First-principles data

According to DFT (PBEsol), monoclinic La4As2SbBi (space group P2/m) has an average DOS within approximately ±0.4 eV of the Fermi level of 0.229 states/eV per atom.

According to OFR2, Y on the Nb site in 1T-NbSe2 (space group P-3m1) (on 1 of 9 sublattice sites) (remark: doubtful: it includes the strain energy of another functional's geometry) has a substitution energy E_sub of -1.38 eV.

According to r²SCAN+rVV10, Zn5S2SeTe2 (space group I-4m2) has a directionally averaged hole effective mass (harmonic mean) of 0.319 m0.

According to DFT (PBEsol), the (0001) surface of Mg3Bi2 (space group R-3c) (8.6 Å film) has a surface energy γ of 0.46 J m-2.

According to DFT-LDA, tetragonal TaNb2Mo5 (space group I4/mmm) has an average DOS within approximately ±0.4 eV of the Fermi level of 0.581 states/eV per atom.

According to DFT (PBEsol), the (010) facet of monoclinic Ca5LaN4 (space group C2/m) (5.4-Å-thick slab) has an average DOS within approximately ±0.2 eV of the Fermi level of 0.287 states/eV per atom.

According to MS-PBEl, a neutral missing Se atom (site 2 of 2) in orthorhombic Sc5Se4S (space group Immm) (supercell size: 30 atoms, reference: pure elements) (remark: doubtful: it includes the strain energy of another functional's geometry) has an E_f of 3.35 eV.

At the DFT (PBEsol) level, neutral Co on the B site (site 2 of 8) in monoclinic Co7NiB8 (space group Pm) (calculated in a cell of 32 atoms) shows an average displacement of first-nearest-neighbor atoms away from the defect site of 0.128 Å and a largest displacement magnitude among host-lattice atoms of 0.203 Å.